Simulation summary

At the PBE level, LiTiCo6C2 in P4/mmm shows an electronic DOS in a window of about ±0.2 eV centered on the Fermi energy of 0.613 states/eV per atom, a spin polarization P close to the Fermi level of -49.95 % and a largest single-site spin moment (m_max) of 0.607 μ_B.
According to revPBE, wurtzite aluminium nitride in P63mc, no. 186 (remark: doubtful: it includes the strain energy of another functional's geometry) has a heat of formation of -1.28 eV atom⁻¹. Experiment gives AlN (P63mc) a formation enthalpy of -318 kJ/mol (298.15 K).